Simulation summary

crystal, space group, functional, volume [Å³ per atom]
Mg3CdZn2S6, "Cm, No. 8", hybrid DFT (HSE06), 22.2